When Nb_4 cluster on the clean MgO(100) surface (no reaction with the surface) is calculated with rev-vdW-DF2 (remark: the same calculation in r2SCAN+rVV10 missed its lab check), the energy of the heaped or upright form less the flat-lying form is 1.27 eV. When Nb_4 cluster on the clean NiAl(110) surface (no reaction with the surface) is calculated with RPBE (remark: the same calculation in r2SCAN+rVV10 missed its lab check), the energy of the heaped or upright form less the flat-lying form is 1.27 eV. When a 3-atom ruthenium nucleus on the clean monoclinic WO3(001) surface (no reaction with the surface) is calculated with PBEsol (remark: the same calculation in r2SCAN+rVV10 missed its lab check; an atom lies within the surface), the energy of the heaped or upright form less the flat-lying form is 0.78 eV. When a 4-atom Fe cluster on bare RuO2(110) (unreacted with the surface) is calculated with r²SCAN+rVV10 (remark: this method missed its lab check; the slab's magnetism may be an artefact), the energy of the heaped or upright form less the flat-lying form is 1.18 eV. We ran rev-vdW-DF2 on Nb_3 cluster on the clean GaN(10-10) surface (no reaction with the surface) (remark: the same calculation in r2SCAN+rVV10 missed its lab check; the flat form isn't level) and found that its energy of the heaped or upright form less the flat-lying form is 1.27 eV. When a 4-atom Re cluster on Cu(111) (unreacted with the surface) is calculated with PBEsol (remark: the same calculation in r2SCAN+rVV10 missed its lab check), the energy of the heaped or upright form less the flat-lying form is 1.67 eV. When a 4-atom Ag cluster on bare CoSi2(111), ending in a Si-Co-Si trilayer (unreacted with the surface) is calculated with RPBE (remark: the same calculation in r2SCAN+rVV10 missed its lab check), the energy of the heaped or upright form less the flat-lying form is 0.08 eV. We ran r²SCAN+rVV10 on a 5-atom Sb nanocluster on the (101) face of α-cristobalite SiO2 carrying 2.4 Me3SiO groups/nm² and 2.4 OH groups/nm² (no reaction with the surface) (remark: this method missed its lab check; may include a change of the surface itself; an atom lies within the surface; the flat form isn't level) and found that its energy of the heaped or upright form less the flat-lying form is -1.42 eV. We ran RPBE on Mo_3 on TiN(111):NH, with NH in all sites of the next N layer (no reaction with the surface) (remark: the same calculation in r2SCAN+rVV10 missed its lab check; rests on an intact structure that is metastable against reacting with the surface; an idealized termination) and found that its energy of the heaped or upright form less the flat-lying form is -0.67 eV. When a 3-atom Zn cluster on bare β-Mo2N(001) (unreacted with the surface) is calculated with RPBE (remark: the same calculation in r2SCAN+rVV10 missed its lab check), the energy of the heaped or upright form less the flat-lying form is 0.95 eV. We ran r²SCAN+rVV10 on Pd_3/ML-MoSe2 (ML = monolayer) (no reaction with the surface) (remark: this method missed its lab check) and found that its energy of the heaped or upright form less the flat-lying form is 1.41 eV. When a 3-atom Mg cluster on bare C54-TiSi2(001) (unreacted with the surface) is calculated with RPBE (remark: the same calculation in r2SCAN+rVV10 missed its lab check; rests on an intact structure that is metastable against reacting with the surface; the thin slab distorts; the surface is metastable, as it has a lower form), the energy of the heaped or upright form less the flat-lying form is 1.15 eV.